compound & functional & adsorption energy of the last O atoms [eV] & mean O adsorption energy [eV] \\
\hline
chemisorbed oxygen on Ru(0001) dosed at 400 K with 30 L of O2 & PET-MAD (a learned potential) & -2.10 & -3.14 \\
O adsorbed on monolayer Mo on W(110) after exposure to 3 L of O2 at 350 K & the mean of r2SCAN and BEEF-vdW & -4.02 & -4.23 \\